DFT results

1. methylated a-SiO2 (SiOCH model) with 2.8 Si-CH3 and 1.4 OH per nm², reaction O-H* + Ru(chd)(CO)3 → O-Ru(CO)3(chd·H)* (Ru(chd)(CO)3 = tricarbonyl(1,3-cyclohexadiene)ruthenium), 1.45 nm² supercell, gas pressure 10 Pa: transition-state theory on ωB97M-V//r2SCAN+rVV10 (remark: r2SCAN+rVV10 missed its lab check on sticking probabilities; one patch of a glass that a learned potential made; the slab may have a lower form) activation energy for reaction out of the adsorbed state from the Arrhenius equation at 250 °C 1.21 eV, log10[k(250 °C)/s⁻¹] for the adsorbed precursor state reacting 0.1, log10 of the rate constant of the reverse reaction in s⁻¹ at 250 °C 3.8, log10(forward TOF / s⁻¹) at 250 °C, without the back reaction -8.4